Computed values

We ran PET-OMAD-S (machine-learned potential) on Cu2AgIn (Pmmn) and found that its elastic-constant Debye temperature T<sub>D</sub> is 262.8 K.
When AuAgLa<sub>2</sub>O<sub>4</sub> (No. 2) (superlattice, 1/1 stacking) is calculated with DFT (PBEsol), the enthalpy of formation is -2.24 eV/atom.
When PtPdTe<sub>2</sub> (No. 187) (superlattice, 2/2 stacking) is calculated with rev-vdW-DF2 (remark: doubtful: it includes the strain energy of another functional's geometry), the enthalpy of formation is -0.16 eV/atom.
When rock-salt InAs (No. 225) is calculated with r2SCAN meta-GGA, the lattice parameter a is 5.686 Å, the mass density is 6.855 g/cc, the average nearest-neighbour interatomic distance is 2.843 Å and the average distance from As to its 6 nearest neighbors is 2.843 Å. In experiments on InAs (phase not stated), the density is 5.67 g/cm³ (single crystal, 4 K).
We ran HSE06 hybrid DFT on AuAgCa<sub>4</sub>O<sub>6</sub> (No. 12) (superlattice, 1/1 stacking) and found that its calculated energy gap is 0.00 eV.
When NiPt<sub>2</sub>MnFe<sub>2</sub> (No. 99) is calculated with MACE-MPA-0 (machine-learned potential) (remark: not the ground state), the volume is 13.6 Å³/atom.
When Cd2In2BiSbSe2 (Pm) (1 + 1 superlattice) is calculated with MS2 (remark: doubtful: it includes the strain energy of another functional's geometry), the enthalpy of formation is -0.25 eV/atom.
When TiTaSi<sub>2</sub> (No. 26) (superlattice, 2/2 stacking) is calculated with DFT-LDA (remark: doubtful: it includes the strain energy of another functional's geometry), the enthalpy of formation is -0.67 eV/atom.
We ran DFT (PBEsol) on AgCuCs<sub>3</sub>I (No. 123) (superlattice, 1/1 stacking) and found that its enthalpy of formation is -0.31 eV/atom.
We ran r2SCAN+SOC on SnIn<sub>2</sub>LiSr (No. 107) and found that its D(E) averaged from about 0.4 eV below to about 0.4 eV above E<sub>F</sub> is 0.189 states/eV per atom.
We ran DFT (PBEsol) on a two-dimensional crystal of Sb<sub>2</sub>S<sub>2</sub>Te (bilayer, parallel stacking, S over Te) and found that its ionization energy is 5.71 eV.
When Mg2SnGeO6 (C2/m) (1 + 1 superlattice) is calculated with DFT-LDA, the volume is 9.7 Å³/atom.
When AlCoGe (No. 62) is calculated with BEEF-vdW, the volume is 14.7 Å³/atom.
We ran MACE-MPA-0 (machine-learned potential) on CuCo<sub>2</sub>Ti (No. 123) and found that its volume is 12.0 Å³/atom.
When a two-dimensional crystal of CoSe (parallel-stacked bilayer, Se on top of Se) is calculated with PBEsol+DMFT, the calculated energy gap is 0.00 eV.
When Rh<sub>3</sub>RuZr<sub>2</sub>Hf<sub>2</sub> (No. 38) (superlattice, 1/1 stacking) is calculated with r2SCAN meta-GGA, the D(E) averaged from about 0.4 eV below to about 0.4 eV above E<sub>F</sub> is 0.430 states/eV per atom.
We ran PET-OMat-S (machine-learned potential) on HfZrZnN (Amm2) (1 + 1 superlattice) and found that its elastic-constant Debye temperature T<sub>D</sub> is 396.5 K.
We ran DFT (PBEsol) on SnGeSe4 (I-4) (3 + 3 superlattice) and found that its median ħω of optical transitions is 4.229 eV.
We ran DFT (PBEsol) on RhIrFe<sub>2</sub>Ti<sub>4</sub> (No. 129) (superlattice, 2/2 stacking) and found that its enthalpy of formation is -0.63 eV/atom.
We ran HSE06 hybrid DFT on ZnY<sub>3</sub>N (No. 123) (remark: doubtful: it includes the strain energy of another functional's geometry) and found that its enthalpy of formation is -0.81 eV/atom.
We ran OFR2 on Ni<sub>4</sub>Fe<sub>2</sub>NbTa (No. 123) (superlattice, 1/1 stacking) and found that its magnetization M is 0.22 μB/atom.
We ran r2SCAN meta-GGA on MoCrB (No. 125) (superlattice, 2/2 stacking) and found that its D(E) averaged from about 0.4 eV below to about 0.4 eV above E<sub>F</sub> is 0.709 states/eV per atom.
We ran HISS on ZnMgS<sub>2</sub> (No. 156) (superlattice, 3/3 stacking) and found that its harmonic mean of the directional hole effective masses is 0.637 m_0, its Hill shear modulus is 27.43 GPa, its Hill-averaged Young's modulus is 72.83 GPa, its Poisson's ratio ν<sub>H</sub> in the Hill approximation is 0.328, its polycrystalline longitudinal sound velocity is 5.934 km s⁻¹ and its transverse acoustic velocity v<sub>T</sub> in polycrystalline form is 3.005 km s⁻¹.
When Ti2AlInN (P2/m) (1 + 1 superlattice) is calculated with mBEEF, the D(E) averaged from about 0.4 eV below to about 0.4 eV above E<sub>F</sub> is 0.481 states/eV per atom.